{"compound": "amorphous GeO₂ network", "system": "reaction Ge-O + H2 → Ge-H + H-O of one molecule with one Ge-O bond, at one 1.77 Å bond picked for a low transition state and for a low product, with the attacked Ge bonded to 4 O, and the leaving O to 2 Ge at an angle of 114° to the bond, in the product", "method": "r²SCAN+rVV10", "remark": "a learned potential made the glass; reducing the cations instead may be far more favourable", "separation between the Ge under attack and the departing O [angstrom]": 2.96, "distance between the attacked Ge and the attacking H of the molecule [angstrom]": 1.50, "distance of the transferred hydrogen from the incoming molecule's attacking hydrogen [angstrom]": 3.32, "leaving O–transferred H separation [angstrom]": 0.98}